DFT results

compound & symmetry & case & functional & result \\
\hline
MnSnSe4 & C2/m, No. 12 & - & v2-sregTM & net magnetic moment μ 0.49 Bohr magnetons per atom \\
TiTaAl & - & thin (10-10)-oriented layer, roughly 8 Å in thickness, outermost Al sites occupied by Cd & mBEEF & work function φ 3.89 eV \\